DFT results

| Formula | Space group | Theory | net magnetization [Bohr magnetons per atom] |
|---|---|---|---|
| Tl3SeI | Cmcm, orthorhombic | r²SCAN+rVV10 | 0.0 |